Task: estimate the LAK on r²SCAN geometries result for CdTe (F-43m) with Br on 3.12% of the Te sites (4.5×10²⁰ cm⁻³) (periodic array of neutral dopants, at the undoped r2SCAN+rVV10 lattice, no spin-orbit coupling) (remark: not checked against measurements).
Answer: number of conduction electrons per impurity atom 1

Task: estimate the LAK on r²SCAN geometries result for Ge-doped BAs (F-43m, 5.7×10²⁰ cm⁻³, 1.56% of B sites substituted) (periodically repeated neutral dopants, lattice constants fixed at the undoped r2SCAN values, no SOC) (remark: not checked against measurements).
Answer: number of conduction electrons per impurity atom 1